Task: estimate the r²SCAN result for columbite-type CaNb$_{2}$O$_{6}$.
Answer: density ρ 4.72 g/cm³, energy above the lowest-energy combination of other phases -34 meV atom⁻¹ and cohesive energy 6.68 eV per atom
Measurements on it find a density of 4.79 g/cm³ (fersmite, natural mineral, about 6 wt% rare-earth oxides and 2 wt% TiO2).

Task: estimate the r2SCAN+rVV10 result for tetragonal Al$_{2}$CTe (I$\bar{4}$2d).
Answer: shear modulus G 60 GPa and elastic modulus 148 GPa